Calculated properties

Compound; Space group; Case; Functional; Remark; Result
Y2Ni2Sb; P4/mbm; -; r2SCAN meta-GGA; -; "ε2 at 0.5 eV excluding the intraband (Drude) term 66; ε2 at 0.75 eV excluding the intraband (Drude) term 34; ε2 at 1 eV excluding the intraband (Drude) term 24; ε2 at 1.25 eV excluding the intraband (Drude) term 27; ε2 at 1.5 eV excluding the intraband (Drude) term 31; ε2 at 2 eV excluding the intraband (Drude) term 21"
C32H26N2; P-1; -; r²SCAN+rVV10; -; "energy above hull (E_hull) 190 meV/atom; energy of cohesion 5.25 eV atom⁻¹; D_calc 1.30 g cm⁻³"
HfSnO4; I4_1md; -; r²SCAN shifted to the HSE06 gap; -; "long-wavelength refractive index 1.98; high-frequency dielectric constant ε∞ 3.91; refractive index n (λ = 589 nm) 2.01; Δn (long-wavelength limit) 0.097; double refraction for 589 nm light 0.101; Abbe number Vd 41"
Sc3AlN2; P63/mmc; -; r2SCAN meta-GGA; metallic, and in good metals electrons carry most of the heat; "bulk modulus divided by modulus of rigidity 1.33; longitudinal sound velocity vL 8.60 km/s; shear-wave speed cs 5.27 km/s; average speed of sound 5.82 km/s; Debye temperature 710 K; glass limit of κ_lat 1.8 W/(m·K)"
ErPdGa; Pnma; -; r2SCAN meta-GGA; -; "ħω_p (intraband, unscreened) 4.11 eV; minimum unscreened plasma energy over polarizations 3.26 eV; lowest bulk plasmon energy 13.87 eV; plasmonic figure of merit −ε′/ε″ at 633 nm 0.46; solar absorptance of an opaque sample 38 %; daylight transmittance of a 10 nm film 36 %"
RbCoBr2F; P2_1/m; -; r²SCAN+U+rVV10; -; "size of the Co NMR quadrupolar coupling CQ 86.6 MHz; highest ν_NQR(Co) 17.6 MHz; EFG Vzz (F) 7.12 ×10²¹ V/m²; quadrupole asymmetry parameter for fluorine 0.57"
LiTlZrSe3; P2_1/m; -; HSE06 hybrid DFT; -; calculated Eg 1.37 eV
Ba3NiON2; P4/mmm; -; r²SCAN shifted to the HSE06 gap; -; "long-wavelength refractive index 2.44; high-frequency dielectric constant ε∞ 5.95; refractive index n (λ = 589 nm) 3.02; Δn (long-wavelength limit) 0.285; double refraction for 589 nm light 0.302; E_onset (direct absorption, α = 1/μm) 2.14 eV"
CuAuF5; C2/c; -; r²SCAN+rVV10; -; "density-of-states mass of conduction electrons 15 m₀; CB effective density of states at 300 K 1.5e+21 per cm³; spacing of the two lowest conduction bands in the spin channel of the CBM 0.00 eV; hole effective mass 9.6 m₀; valence band DOS mass 12 m₀; effective density of states in the valence band at 300 K 1e+21 per cm³"
Mn2Fe3; P4/mmm; -; r2SCAN meta-GGA; -; "shortest Fe–Fe distance 2.47 Å; minimum manganese–iron bond distance d_min 2.61 Å"
LiTlBi2O6; R3; -; r2SCAN meta-GGA; -; "energy above hull (E_hull) 62 meV/atom; energy of cohesion 3.66 eV atom⁻¹; D_calc 8.66 g cm⁻³; formation energy with SOC -1.026 eV atom⁻¹"
MgZrPd; P-62m; -; r2SCAN meta-GGA; metallic, and in good metals electrons carry most of the heat; "bulk modulus divided by modulus of rigidity 4.44; longitudinal sound velocity vL 4.67 km/s; shear-wave speed cs 1.95 km/s; average speed of sound 2.20 km/s; Debye temperature 246 K; glass limit of κ_lat 0.67 W/(m·K)"
Y6RhAg5; Cmmm; -; r2SCAN meta-GGA; -; "minimum yttrium–rhodium bond distance d_min 3.01 Å; minimum yttrium–silver bond distance d_min 3.05 Å"
Fe6GaGe; P4/mmm; -; r2SCAN meta-GGA; -; "Ga local moment -0.17 μB; Ge local moment -0.16 μB"
BaAcF5; C2/c; -; r2SCAN meta-GGA; -; "fluorine 2p occupation number per atom 5.7; F 2p-band center vs. VBM (occupied states) -1.06 eV"
Nb6RuIn; Pm-3; recoil-free γ-ray resonance absorption by ruthenium-99; r2SCAN meta-GGA; -; "Ru IS vs. Ru metal 0.13 mm/s; Ru quadrupole interaction eQV_zz 0.00 mm/s"